DFT results

At the PBEsol level, CaCuCl4 in I4/mcm shows a density of 3.081 g/cm³, a ⟨dNN⟩ of 2.361 Å, a lattice parameter a of 6.599 Å, a lattice constant c of 12.15 Å and a mean bond length at the Ca site for 8-fold coordination of 2.842 Å.
According to r2SCAN, Y4AlS6 (yttrium aluminum sulfide) in No. 5 has a density of 3.918 g/cm³, a ⟨dNN⟩ of 2.607 Å, a lattice parameter a of 6.720 Å, a unit-cell edge length b of 11.49 Å, a lattice constant c of 6.659 Å and a cell angle beta (conventional cell) of 108.5 deg.